DFT results

Q: What does PET-MAD-S 1.6 (machine-learned potential) give for In<sub>4</sub>AsN<sub>3</sub> [P-43m, #215]?
A: The lowest zone-center optical phonon frequency (negative if imaginary) is 89.40 1/cm.

Task: estimate the DFT (LDA) result for Sr3CdIrO6 [R-3c] (+1.6% biaxial strain in the (0001) plane, other dimensions held).
Answer: largest atomic spin magnetic moment 0.344 Bohr magnetons and mean in-plane stress σ<sub>∥</sub> (positive = tensile) 4.182 GPa

Q: What does WC give for MoZr<sub>2</sub>MnB<sub>8</sub> [Pmmm, #47]?
A: The theoretical band gap is 0.00 eV.

Task: estimate the DFT (r2SCAN) result for alpha-WB (uniaxial strain ∥ [001]: -4.5%, transverse dimensions constant).
Answer: mean nearest-neighbor separation 2.085 angstrom, minimum first-shell coordination distance d<sub>min</sub> of B 1.874 angstrom and maximum first-shell B–neighbour separation r<sub>max</sub> 1.874 angstrom

Task: estimate the MEAM (force field) result for alpha-Al.
Answer: Voigt–Reuss–Hill shear modulus 29.37 GPa, Young's modulus E in the Hill approximation 78.46 GPa, elastic modulus C<sub>11</sub> 114.6 GPa, elastic modulus C<sub>12</sub> 62.05 GPa, elastic modulus C<sub>44</sub> 31.65 GPa and Voigt-Reuss-Hill Poisson ratio ν<sub>VRH</sub> 0.336
Experimentally, it has a shear modulus of 25 GPa, a Young's modulus of 70.6 GPa (fcc, 293 K), a C11 of 108.2 GPa (fcc, single crystal, 298 K), a C12 of 61.3 GPa (fcc), a C44 of 28 GPa (fcc, single crystal, 298 K) and a Poisson's ratio of 0.345 (fcc).

Q: What does DFT-PBEsol give for ScTaO4 [I-4m2]?
A: The lattice parameter along the a axis is 3.925 angstrom, the length of lattice vector c is 10.22 angstrom, the crystallographic density D<sub>x</sub> is 6.117 g/cc and the mean nearest-neighbor separation is 1.991 angstrom.

Task: estimate the mBJ result for Ag<sub>3</sub>AsSe<sub>3</sub> [R3c, #161] ((0001) biaxial strain, ε = +2.25%).
Answer: theoretical direct band gap 1.276 eV

Q: What does PBE+D4 give for AuO2 [Cmcm] (+0.8% uniaxial strain along [100])?
A: The electronic density of states near the Fermi level (within about 0.2 eV) is 0.772 states/eV per atom.

Task: estimate the PBE+D3 result for AlBN<sub>2</sub> [P-6m2, #187] (pressure: 0.5 GPa).
Answer: CBM effective mass 0.76 mₑ

Task: estimate the RPBE result for MgCdSe2 [R3m].
Answer: theoretical direct band gap 1.353 eV

Q: What does DFT (LDA) give for VTi<sub>3</sub>Si<sub>2</sub>Ge<sub>2</sub> [Pmmm, #47]?
A: The volume per atom is 14.1 Å^3/atom.

Task: estimate the DFT-PBEsol result for In<sub>5</sub>AuNi<sub>2</sub>Pd<sub>2</sub> [Pm, #6] ((001) biaxial strain, ε = -2%).
Answer: maximum first-shell Ni–neighbour separation r<sub>max</sub> 3.346 angstrom and strain along the (001) plane normal 2.671 %